| crystal | system | theory | remark | isotropic ⁶⁹Ga hyperfine coupling a [MHz] | axial ⁶⁹Ga hyperfine coupling b (A∥ = a + 2b) [MHz] |
|---|---|---|---|---|---|
| gallium mononitride (GaN) | Nb_{Ga} defect, charge +1, spin 1/2, about C1 symmetry, nucleus: Ga with 4 N at 1.93 to 1.96 Å, 3.28 Å from the atom with the most spin, the lower in isotropic coupling's size of 2 such | PBEsol on HSE06 geometries | the isotropic part lacks core polarization | 106 | 3.92 |
| beta-gallium sesquioxide | nearest-neighbor Be_{Ga}–Fe_{Ga} pair, charge -1, spin 5/2, on the Ga site with 4 O at a mean 1.84 Å and the Ga site with 6 O at a mean 2.00 Å, about C1 symmetry, nucleus: Ga with 6 O at 1.92 to 2.18 Å, 2.94 Å from the atom with the most spin | HSE06 | the isotropic part lacks core polarization | 5.15 | 0.76 |